Computed values

formula  symmetry  system  functional  remark  result
Al2InGaO6  R3, #146  under 6 GPa  LAK  -  hole conductivity effective mass (directional harmonic mean) 1.915 mₑ
SrCaHfZrO6  F-43m  at 6 GPa  r²SCAN+rVV10  doubtful  hole conductivity effective mass (directional harmonic mean) 1.233 mₑ
WMoTe4  P-6m2, #187  under 4.5 GPa  r²SCAN+rVV10  doubtful  hole conductivity effective mass (directional harmonic mean) 1.187 mₑ
Ga5InN6  R3, #146  -  PBEsol  -  hole conductivity effective mass (directional harmonic mean) 0.387 mₑ
Sr2HfTiO6  Amm2, #38  initial space group Amm2  r2SCAN  doubtful  hole conductivity effective mass (directional harmonic mean) 1.367 mₑ
GeS  -  sheet, -1.2% biaxial strain in its plane  PBE  -  hole conductivity effective mass (directional harmonic mean) 0.353 mₑ; energy relative to the unstrained structure 1.818 meV atom⁻¹; mean in-plane 2D stress (positive = tensile) -0.601 N/m
NaTaN2  R-3m  on the lattice of CuTaN2  LDA+U  -  hole conductivity effective mass (directional harmonic mean) 0.858 mₑ
Cs3CdBr5  I4/mcm, #140  -  LDA  doubtful  hole conductivity effective mass (directional harmonic mean) 2.119 mₑ
KBS2  R3m  -  PBE  doubtful  hole conductivity effective mass (directional harmonic mean) 0.845 mₑ
InGaAlN3  P3m1  +0.75% biaxial strain in the (0001) plane  PBEsol  -  hole conductivity effective mass (directional harmonic mean) 0.474 mₑ; energy relative to the unstrained structure 1.361 meV atom⁻¹; average in-plane stress (tensile positive) 2.467 GPa
K5CuSe3  P-62m  -  r2SCAN  doubtful  hole conductivity effective mass (directional harmonic mean) 4.964 mₑ
Y2SrTiO6  R32  -  PW91  doubtful  hole conductivity effective mass (directional harmonic mean) 2.275 mₑ